DFT results

When K2AgBi [Cmcm] (temp. 300 K) is calculated with r2SCAN+rVV10, the lattice thermal conductivity along the a axis within a single 100 nm grain is 0.57 W m-1 K-1, the lattice thermal conductivity κL of an individual 100 nm crystallite along the b axis is 0.52 W m-1 K-1 and the c-axis lattice thermal conductivity of a single 100 nm grain is 0.69 W m-1 K-1.
We ran r2SCAN+rVV10 and r2SCAN on MoO2(NO3)2 [P2_1/c] and found that its electron Fröhlich parameter αe is 5.40, its polaron binding energy E_pol (electron) is 312 meV and its averaged LO-phonon energy ELO is 53 meV.
When CoIn2TeO8 [Cmmm] (temp. 300 K) is calculated with r2SCAN+U, the κL is 9.5 W m-1 K-1, the isotopically pure lattice thermal conductivity is 9.6 W m-1 K-1, the lattice thermal conductivity κL for 100 nm grains is 7.2 W m-1 K-1, the lattice thermal diffusivity is 3.5 mm²/s, the isochoric heat capacity Cv is 2.72 MJ/(m³ K) and the heat-capacity-weighted anharmonic linewidth-to-frequency ratio in percent is 2.4.
We ran r2SCAN on InGaS3 [P61] (at 300 K) and found that its κL is 3.5 W m-1 K-1, its isotopically pure lattice thermal conductivity is 3.6 W m-1 K-1, its lattice thermal conductivity κL for 100 nm grains is 1.6 W m-1 K-1, its lattice thermal diffusivity is 2.3 mm²/s, its isochoric heat capacity Cv is 1.56 MJ/(m³ K) and its heat-capacity-weighted anharmonic linewidth-to-frequency ratio in percent is 1.7.
When TeO3 [C2/m] is calculated with r2SCAN+rVV10, the average on-site force constant of Te is 719 N/m and the average on-site force constant of O is 257 N/m.
When Ba2(NO3)(OH)3 [P-62m] is calculated with r2SCAN (remark: signs depend on the cell's orientation), the electronic part of the linear electro-optic coefficient r11 is -0.08 pm/V.
When orthorhombic BaSi2 is calculated with r2SCAN with spin–orbit coupling (remark: The undoped crystal's own electrons and holes change the coefficient by 10 μV/K or more up to 10¹⁸ per cm³ at 900 K, and the second set's often at heavier doping and lower temperature too. Those values hang on the gap, and on giving electrons and holes the same relaxation time. r2SCAN usually makes a gap too narrow. HSE06 gives these bands a gap of 1.28 eV), the thermopower of the undoped material at 600 K assuming DOS-proportional scattering is 208 μV/K and the thermopower of the undoped material at 900 K assuming DOS-proportional scattering is 105 μV/K.
We ran r2SCAN+U on Ba5Nd8Mn4O21 [I4/m] and found that its vibrational free energy at 50 K is 47 meV per atom, its vibrational free energy at 100 K is 44 meV per atom, its vibrational free energy at 200 K is 30 meV per atom, its vibrational free energy at 298 K is 6 meV per atom, its vibrational free energy at 600 K is -105 meV per atom and its vibrational free energy at 1000 K is -310 meV per atom.